Simulation summary

Q: What does r²SCAN give for trigonal Ag2ScAlO4 (space group P-3m1)?
A: The electron effective mass m* is 0.51 mₑ.

Q: What does PBE give for an isolated sheet of WMoSe3Te (ΔL/L0 = +1.5% along the in-plane direction orthogonal to a shortest lattice vector, other dimensions clamped)?
A: The electron effective mass m* is 0.46 mₑ.

Task: estimate the PBEsol result for monoclinic GaAlSe3 (space group Cm).
Answer: electron effective mass m* 0.18 mₑ

Task: estimate the optB86b-vdW+U result for trigonal ordered Mg0.5Zn0.5O (space group P-3m1).
Answer: electron effective mass m* 0.33 mₑ

Task: estimate the LDA result for AgLaO2 (space group R-3m).
Answer: electron effective mass m* 0.38 mₑ

Task: estimate the r²SCAN+rVV10 result for demicheleite-(I) (BiSI) (uniaxial strain ε = -1.5% along [100]).
Answer: electron effective mass m* 0.35 mₑ

Task: estimate the PBEsol result for rhombohedral MgPbZn4S6 (space group R3m).
Answer: electron effective mass m* 0.94 mₑ

Task: estimate the PBE result for orthorhombic InCrO3 (space group Pna2_1) (+2.4% (100) biaxial strain) (remark: doubtful: the result may have an error that comes from the set-up or the analysis).
Answer: electron effective mass m* 0.36 mₑ

Task: estimate the PBEsol result for NaLaHf2O6 (space group Amm2).
Answer: electron effective mass m* 0.82 mₑ

Q: What does GFN1-xTB (tight binding) give for monoclinic ordered Hf0.25Ti0.75O2 (space group Cm) (-2.25% (001) biaxial strain)?
A: The electron effective mass m* is 2.07 mₑ.

Task: estimate the PBEsol result for Al8P7As (space group Cm) (+2% biaxial strain in the (010) plane, other dimensions held) (remark: doubtful).
Answer: electron effective mass m* 0.20 mₑ

Task: estimate the LDA result for monoclinic La2ScAlO6 (space group C2/m).
Answer: electron effective mass m* 0.85 mₑ